RhSb3Se3S5 (Cm) was studied in rMS-RPBEl (remark: doubtful: it includes the strain energy of another functional's geometry), where its ΔHf equals -0.12 eV per atom.
A neutral Te self-interstitial in monoclinic TiSn₃S₄Te₄ (C2/m, #12) (supercell size: 36 atoms, reference: pure elements) was studied in DFT (r2SCAN), where its formation energy E_f equals 1.34 eV.
Within DFT-PBEsol, the (0001) face of hexagonal MnFe₃ (P6₃/mmc, #194) (slab thickness = 5.8 Å) (remark: doubtful) is found to have a net spin moment of 0.63 μB per atom.
Within DFT-PBEsol, Ba5SnS6 (C2/m) is found to have an elastic Debye temperature θD of 250.8 K.
trigonal HgZnSeTe (P3m1, #156) was studied in SevenNet-0 (machine-learned potential) (remark: without LO-TO splitting), where its highest optical phonon frequency at Γ equals 167 1/cm.
The neutral H interstitial in orthorhombic Cs₂Au₂SnS₄ (Fddd, #70) (supercell size: 36 atoms, reference: pure elements) was studied in DFT (r2SCAN), where its formation energy E_f equals 1.07 eV.
The neutral Br vacancy (site 2 of 3) in monoclinic La₄Br₅Cl (C2/m, #12) (supercell size: 30 atoms, reference: pure elements) was studied in hybrid DFT (HSE06) (remark: doubtful: it includes the strain energy of another functional's geometry), where its formation energy E_f equals 3.91 eV.
Within hybrid DFT (HSE06), the neutral Hf vacancy (site 4 of 4) in triclinic Hf₇ZrN₈ (P1̄, #2) (supercell size: 32 atoms, reference: pure elements) (remark: doubtful: it includes the strain energy of another functional's geometry) is found to have a formation energy E_f of 1.52 eV.
The neutral Pt vacancy (next to 5 S and 1 Te) in a sheet of Pt₃TeS₅ (supercell size: 27 atoms, reference: pure elements) was studied in SG4 (remark: doubtful: it includes the strain energy of another functional's geometry), where its formation energy E_f equals 2.17 eV.
Within hybrid DFT (HSE06), a neutral Bi antisite on the In site (4-fold site) in rhombohedral Au₂In₂SnBi (R3m, #160) (supercell size: 24 atoms, reference: pure elements) (remark: doubtful: it includes the strain energy of another functional's geometry) is found to have a formation energy E_f of 0.71 eV.
The (112̄0) face of rhombohedral TlTaF₆ (R3̄m, #166) (slab thickness = 7.8 Å) was studied in hybrid DFT (HSE06), where its EA equals 3.08 eV.
Fe3Co2PtNi6 (Pm) was studied in DFT-PBEsol, where its DOS near EF (about ±0.4 eV) equals 1.082 states/eV per atom, its spin polarisation near the Fermi level equals -44.68 %, its largest local magnetic moment (spin contribution) equals 2.715 μ_B and its alloy formation enthalpy from the Pm parent compounds FePtNi₂ and FeCoNi₂ equals 6.662 meV atom⁻¹.